Calculated properties

At the r2SCAN+rVV10 level, the reaction O-Hf(C5H5)(NMe2)2* + H2O → O-Hf(C5H5)(NMe2)(OH)* + HNMe2 (co-reactant's ligand exchange; following O-H* + HfCp(NMe2)3 → O-Hf(C5H5)(NMe2)2* + HNMe2; the grafted Hf is bonded to one O and one OH of the surface) on amorphous HfO2 with 6.7 OH/nm² (slab model with a 1.19 nm² lateral cell) (remark: one patch of a glass that a learned potential made) shows a Hf–O distance for the bond formed in the reaction, in the product of 2.09 Å.